Computed values

Sc4TiN4 [R-3m, rhombohedral] by r2SCAN → net magnetic moment μ 0.00 μB per atom
Pr3PdPt8 [R3m, rhombohedral] by r2SCAN (remark: 4f moments left out) → net magnetic moment μ 0.00 μB per atom